Calculated properties

Crystal	Symmetry	Theory	Remark	Result
AgNiF6	No. 2	r2SCAN	without scattering by spins	lattice thermal conductivity along a at 300 K by the Boltzmann equation in r2SCAN 2.35 W/(m K); lattice thermal conductivity along b at 300 K by the Boltzmann equation in r2SCAN 2.40 W/(m K); lattice thermal conductivity along c at 300 K by the Boltzmann equation in r2SCAN 2.72 W/(m K); mean lattice thermal conductivity with one isotope of each element at 300 K by the Boltzmann equation in r2SCAN 2.41 W/(m K); lattice thermal conductivity in its best direction at 300 K by the Boltzmann equation in r2SCAN 2.72 W/(m K)
kesterite Ag2ZnSiS4	-	r2SCAN	-	electronic permittivity 5.92